Computed values

At the r2SCAN+rVV10 level, PdPt2S6 (P3m1) shows an energy above competing phases of 35 meV/atom. According to r2SCAN+rVV10, Y3CdN (Pm-3m, No. 221) has an energy above competing phases of 13 meV/atom and a states at Fermi level of 0.36 per eV per atom. At the HSE06 level, LuTiNbO6 (Cm, No. 8) shows an energy above competing phases of 21 meV/atom. According to r2SCAN+rVV10, PtP2H2 (Pbca, No. 61) has an energy above competing phases of 88 meV/atom. At the r2SCAN+rVV10 level, GaAsCl (P-3m1, No. 164) shows an energy above competing phases of 55 meV/atom. At the r2SCAN+rVV10 level, NH4Na2I3 (Imm2) shows an energy above competing phases of 34 meV/atom. At the HSE06 level, MgTiN2 (Pmmn, No. 59) shows an energy above competing phases of 323 meV/atom. At the r2SCAN+rVV10 level, GeSiAs2 (P6_3/mmc, No. 194) shows an energy above competing phases of 29 meV/atom and a cohesive energy of 3.80 eV/atom. According to r2SCAN+rVV10, Zr2Te4O11Cl2 (P-1) has an energy above competing phases of -16 meV/atom and a cohesive energy of 4.90 eV/atom. According to r2SCAN, Ti2AsN (P6_3/mmc, No. 194) has an energy above competing phases of 68 meV/atom and a states at Fermi level of 0.31 per eV per atom. According to r2SCAN, Tc2B2C (P6_3/mmc, No. 194) has an energy above competing phases of 42 meV/atom and a states at Fermi level of 0.23 per eV per atom. At the r2SCAN level, ThGeS (I4/mmm) shows an energy above competing phases of -99 meV/atom and a states at Fermi level of 0.21 per eV per atom. According to r2SCAN, Ru4Al2SiB2 (P4/mmm) has an energy above competing phases of 77 meV/atom and a states at Fermi level of 0.21 per eV per atom. According to HSE06+D3, KLuZnS3 (Cmcm, No. 63) has an energy above competing phases of 41 meV/atom. At the r2SCAN level, Pd4H3 (R-3m, No. 166) shows an energy above competing phases of 28 meV/atom and a states at Fermi level of 0.24 per eV per atom. According to r2SCAN+rVV10, Na2SrSbH (I4/mcm, No. 140) has an energy above competing phases of 19 meV/atom.